compound  system  functional  remark  result
gaseous Co(CF3)(CO)3  name: tricarbonyl(trifluoromethyl)cobalt  ωB97M-V//ωB97X-D3(BJ)  a ground state's spin is unsure  triplet energy relative to the singlet (without ZPE) 0.04 eV
Co-for-Si substitution at the Σ11 (113)[1-10] symmetric tilt grain boundary in cubic fluorite-type NiSi2  one solute atom per 0.72 nm²  RPBE  not checked against measurements  solute segregation energy to the energetically preferred site from a substitutional site in bulk NiSi2 (negative if bound) -0.35 eV
aqueous-phase hydrolysis of the Si-N linkage by water in the Si(CH3)2(NH2)-NHSiH3 cluster representing SiCN  3 further explicit waters, in pure water, associative path  ωB97M-V/C-PCM//B3LYP-D4  this method missed its lab check; the change with temperature is unreliable; rough, as its top isn't a saddle; ωB97M-V's Si-N barriers are far below those from measured etch rates  log10 of the per-bond transition state theory rate in s⁻¹ at 80 °C in pure H2O -1.8; log10 of the per-bond transition state theory rate in s⁻¹ at 160 °C in pure H2O -0.8
adsorbed tin cluster of 2 atoms on clean RuAl(110)  lowest flat-lying form  PBEsol  -  smallest Sn-Sn separation within the cluster 3.20 Å; min. distance to a surface ruthenium atom 2.59 Å; Q_Bader of the cluster 0.54 e; Hirshfeld net spin population N↑ − N↓ of the cluster 0.0 Bohr magnetons; energy to detach the cluster from the support with its shape held frozen (positive if bound) 7.01 eV
2H-MoS2  N dopant on a S site, net spin 1 μB at charge 0 and 0 μB at charge -1  r2SCAN  depends on the cell's size; this method missed its lab check  acceptor level (1-/0) above Ev 0.12 eV; acceptor level (1-/0) below Ec 0.87 eV
Al-site S at the [1-10] symmetric tilt Σ3 (111) grain boundary in CsCl-type IrAl  one solute atom per 0.62 nm²  PBEsol  not checked against measurements  solute segregation energy to the energetically preferred site from a substitutional site in bulk IrAl (negative if bound) -1.45 eV
a Si dangling bond (backed by two Si and one O) near the interface of HfO2/SiO2 on Si(001) (model 2)  0.5 Å into the Si from interface 1, the upper (001) face of Si against SiO2, total charge 0, reaction: Si• + NH3 → Si-NH2 + H  r2SCAN+rVV10  one path at one site in one model; the bonds that change differ from those named; the released atom ends up bonded, not free; not checked against measurements  ΔETS vs. DB⁰ + NH3(g) -0.42 eV; final-state energy relative to the isolated neutral dangling bond and gas-phase NH3 -1.84 eV
reactant complex of the gas-phase silylation Mo(N(CH3)2)4 + SiH2Cl2 → Mo(N(CH3)2)3(SiHCl2) + HN(CH3)2  singlet  ωB97X-D3(BJ)  -  r_H–N (bond formed during the reaction) 2.42 Å; hydrogen-nitrogen bond order from Mayer analysis for the bond that the reaction forms 0.00
monoclinic Ga2O3  H–C defect pair (H_i–C_O), on the O site with 3 Ga neighbours at a mean 1.91 Å, net spin 0 μB at charge +3 and 1 μB at charge +2, in a metastable form at charge +3  r2SCAN  it has rearranged away from the named sites; one charge is never the lowest (negative U); one vibration describes it poorly; from an extrapolated curve; such barriers missed their lab check, and real ones can be far lower  Marcus activation energy for electron capture by the defect in charge state +3 0.15 eV
chromium impurity at the CSL Σ5 (310)[001] symmetric tilt boundary in fcc copper  one solute atom per 0.81 nm²  RPBE  only its sign in r2SCAN was checked against measurements  change in ideal work of separation per segregant atom, Rice-Wang thermodynamic model, segregant at its most favourable site on either fracture surface (negative if embrittling) 0.59 eV
4H-SiC  Ca dopant on a C site, 4H polytype, hexagonal (h) C site, charge +3, 1 unpaired electron, Ca relaxed off the site, no free-carrier scattering, 1e20 defects/cm³  HSE06 (partly with r2SCAN force constants) + T-matrix and Boltzmann transport  the same calculation in r2SCAN missed its lab check on dopants that give free carriers; leaves out scattering by the defect's spin or reorientation; rough, as its electronic state depends on the k-points  average defect scattering rate of 2 THz phonons from mass contrast alone 0.075 ns⁻¹; average defect scattering rate of 3 THz phonons from mass contrast alone 0.42 ns⁻¹; average defect scattering rate of 4 THz phonons from mass contrast alone 1.5 ns⁻¹; average defect scattering rate of 6 THz phonons from mass contrast alone 13 ns⁻¹; average defect scattering rate of 8 THz phonons from mass contrast alone 70 ns⁻¹; average defect scattering rate of 12 THz phonons from mass contrast alone 29 ns⁻¹
β-Si3N4(0001) surface terminated with 6.0 NH2 and 6.0 NH per nm²  band of the umbrella of CH3 bonded to O (2 modes per cell) at the reacting site after the step N-H* + Si(nPr)(OMe)3 → N-Si(nPr)(OMe)2* + MeOH, 1.5 nm² cell  r2SCAN+rVV10  such values missed their lab check in r2SCAN+rVV10; the product may have lower forms  intensity-weighted harmonic frequency ΣI_iω_i/ΣI_i 1468 cm⁻¹